With r2SCAN+rVV10, we obtain for Sr$_{4}$Pd in I4/mmm, #139 a bulk interlayer spacing of 6.14 Å and a shortest interlayer contact of 4.30 Å.
With r²SCAN, we obtain for a (0001) slab of Ce$_{5}$AgSn$_{3}$ in P6$_{3}$/mcm, #193 (top layer a half-occupied layer of Ce$_{2}$Ag, then Ce$_{3}$Sn$_{3}$) an out-of-plane displacement of outer cerium atoms (positive away from the slab centre) of -0.09 Å and an out-of-plane displacement of outer silver atoms (positive away from the slab centre) of 0.10 Å.